Task: estimate the LDA result for SnSiGe2 in P-4m2.
Answer: energy of mixing from SiGe and SnGe in the F-43m structure 38.88 meV/atom